Computed values

With r2SCAN molecular dynamics, we obtain for the recoil ejection of N from the surface of clean AlN(10-10) surface (kick 50° from the outward normal at a random open azimuth to the N atom, which has 3 N-Al bonds to the surface and is outermost, 0.93 nm² cell at 0 K, one trajectory after a recoil of 10.58 eV) a restoring force on N at 7.17 fs of 1.09 eV/Å, a restoring force on N at 14.41 fs of 3.42 eV/Å, a restoring force on N at 24.37 fs of 1.30 eV/Å, a restoring force on N at 34.81 fs of 0.98 eV/Å, a restoring force on N at 49.42 fs of 0.63 eV/Å and a restoring force on N at 66.58 fs of 0.36 eV/Å.